{"compound": "Zr(CH3)2Cp2 adsorbed on Si-terminated ZrSi2(021) (axes c < a < b)", "method": "rev-vdW-DF2", "remark": "this method missed its lab check on binding energies", "harmonic free energy of adsorption at 10 Pa and 200 °C [eV]": 0.23, "harmonic free energy of adsorption at 10 Pa and 300 °C [eV]": 0.53, "harmonic free energy of adsorption at 10 Pa and 400 °C [eV]": 0.82}
{"compound": "Hdmap adsorbed on Al/Cu-terminated η2-CuAl(001) (axes b < c < a)", "system": "Hdmap: 1-dimethylamino-2-propanol", "method": "r2SCAN+rVV10//rev-vdW-DF2", "remark": "the same calculation in rev-vdW-DF2 missed its lab check on binding energies", "harmonic free energy of adsorption at 10 Pa and 200 °C [eV]": -0.23, "harmonic free energy of adsorption at 10 Pa and 300 °C [eV]": 0.06, "harmonic free energy of adsorption at 10 Pa and 400 °C [eV]": 0.34}
{"compound": "SiH3OC(CH3)(CHC(CH3)(O)) on Ir(100)", "method": "optB88-vdW//rev-vdW-DF2", "remark": "the same calculation in rev-vdW-DF2 missed its lab check on binding energies; a lower, chelated state may have been missed", "harmonic free energy of adsorption at 10 Pa and 200 °C [eV]": -0.59, "harmonic free energy of adsorption at 10 Pa and 300 °C [eV]": -0.28, "harmonic free energy of adsorption at 10 Pa and 400 °C [eV]": 0.03}
{"compound": "H2 on the Al/Ru-terminated (110) surface of RuAl", "method": "r2SCAN+rVV10//rev-vdW-DF2", "remark": "the same calculation in rev-vdW-DF2 missed its lab check on binding energies; the slab's lower magnetic state isn't used", "harmonic free energy of adsorption at 10 Pa and 200 °C [eV]": 0.00, "harmonic free energy of adsorption at 10 Pa and 300 °C [eV]": 0.19, "harmonic free energy of adsorption at 10 Pa and 400 °C [eV]": 0.38}
{"compound": "Al(CH3O)I2 at Al-terminated ZrAl3(110) (D0₂₃ phase)", "method": "optB88-vdW//rev-vdW-DF2", "remark": "the same calculation in rev-vdW-DF2 missed its lab check on binding energies", "harmonic free energy of adsorption at 10 Pa and 200 °C [eV]": -1.59, "harmonic free energy of adsorption at 10 Pa and 300 °C [eV]": -1.30, "harmonic free energy of adsorption at 10 Pa and 400 °C [eV]": -1.01}
{"compound": "AlCl2I adsorbed on Al-terminated NiAl(100)", "method": "r2SCAN+rVV10//rev-vdW-DF2", "remark": "the same calculation in rev-vdW-DF2 missed its lab check on binding energies; some starts fell apart, so it may be short-lived", "harmonic free energy of adsorption at 10 Pa and 200 °C [eV]": -1.74, "harmonic free energy of adsorption at 10 Pa and 300 °C [eV]": -1.48, "harmonic free energy of adsorption at 10 Pa and 400 °C [eV]": -1.22}
{"compound": "Rh(C2H4)2Cp adsorbed on Rh(100)", "method": "RPBE//rev-vdW-DF2", "remark": "the same calculation in rev-vdW-DF2 missed its lab check on binding energies; an adsorbate's ring lies on the surface, and has nearly left its metal; some starts fell apart, so it may be short-lived", "harmonic free energy of adsorption at 10 Pa and 200 °C [eV]": 0.52, "harmonic free energy of adsorption at 10 Pa and 300 °C [eV]": 0.81, "harmonic free energy of adsorption at 10 Pa and 400 °C [eV]": 1.10}
{"compound": "CH3CH(CH3)NCHCH3 adsorbed on the (10-11) facet of Ni2Al3 with Al as the terminating layer", "method": "r2SCAN+rVV10//rev-vdW-DF2", "remark": "the same calculation in rev-vdW-DF2 missed its lab check on binding energies", "harmonic free energy of adsorption at 10 Pa and 200 °C [eV]": -0.90, "harmonic free energy of adsorption at 10 Pa and 300 °C [eV]": -0.61, "harmonic free energy of adsorption at 10 Pa and 400 °C [eV]": -0.32}
{"compound": "cyclic fragment cyclo[CH2CH2CH2CH2CH2CH2] adsorbed at the Mo/Si-terminated (110) facet of tetragonal MoSi2", "method": "r2SCAN+rVV10//rev-vdW-DF2", "remark": "the same calculation in rev-vdW-DF2 missed its lab check on binding energies", "harmonic free energy of adsorption at 10 Pa and 200 °C [eV]": 0.43, "harmonic free energy of adsorption at 10 Pa and 300 °C [eV]": 0.66, "harmonic free energy of adsorption at 10 Pa and 400 °C [eV]": 0.88}
{"compound": "NO adsorbed on Si-terminated HfSi(210) (axes b < c < a)", "method": "rev-vdW-DF2", "remark": "this method missed its lab check on binding energies", "harmonic free energy of adsorption at 10 Pa and 200 °C [eV]": -2.08, "harmonic free energy of adsorption at 10 Pa and 300 °C [eV]": -1.82, "harmonic free energy of adsorption at 10 Pa and 400 °C [eV]": -1.56}
{"compound": "adsorbed SiHF3 on Pt(111)", "method": "r2SCAN+rVV10//rev-vdW-DF2", "remark": "the same calculation in rev-vdW-DF2 missed its lab check on binding energies; some starts fell apart, so it may be short-lived", "harmonic free energy of adsorption at 10 Pa and 200 °C [eV]": 0.76, "harmonic free energy of adsorption at 10 Pa and 300 °C [eV]": 0.97, "harmonic free energy of adsorption at 10 Pa and 400 °C [eV]": 1.18}
{"compound": "SiF4/C54-TiSi2(131) (Si/Ti-terminated, axis convention a < b < c)", "method": "r2SCAN+rVV10//rev-vdW-DF2", "remark": "the same calculation in rev-vdW-DF2 missed its lab check on binding energies", "harmonic free energy of adsorption at 10 Pa and 200 °C [eV]": 0.48, "harmonic free energy of adsorption at 10 Pa and 300 °C [eV]": 0.70, "harmonic free energy of adsorption at 10 Pa and 400 °C [eV]": 0.91}
{"compound": "AlH(CH3)I adsorbed on Al/Cu-terminated θ-CuAl2(101)", "method": "rev-vdW-DF2", "remark": "this method missed its lab check on binding energies", "harmonic free energy of adsorption at 10 Pa and 200 °C [eV]": -0.29, "harmonic free energy of adsorption at 10 Pa and 300 °C [eV]": -0.02, "harmonic free energy of adsorption at 10 Pa and 400 °C [eV]": 0.25}
{"compound": "BH2N(C(CH3)(NCH3))(CH3) on Co(0001)", "method": "rev-vdW-DF2", "remark": "this method missed its lab check on binding energies; a lower, chelated state may have been missed", "harmonic free energy of adsorption at 10 Pa and 400 °C [eV]": -0.25}
{"compound": "SiF3N(CH3)2 adsorbed on Ni-terminated δ-Ni2Si(100) (axes b < a < c)", "method": "optB88-vdW//rev-vdW-DF2", "remark": "the same calculation in rev-vdW-DF2 missed its lab check on binding energies", "harmonic free energy of adsorption at 10 Pa and 200 °C [eV]": 0.20}